First-principles data

## TbMoB<sub>4</sub> (Pbam, no. 55), T = 600 K
r2SCAN results
third-order anharmonic force in classically sampled thermal configurations as a percent of the harmonic force: 16
four-phonon scattering as a percentage of all scattering of heat-carrying phonons: 3
tunnelling contribution as a percentage of thermal conductivity: 3